Computed values

| Formula | Theory | Remark | E_th (thermochemical, 0 K) [eV] |
|---|---|---|---|
| the gas-phase ion-pair formation e⁻ + RhMe3 → RhMe2⁺ + CH3⁻ + e⁻ | r²SCAN-D4//ωB97X-D3(BJ) | not checked against measurements; a ground state's spin is unsure | 10.41 |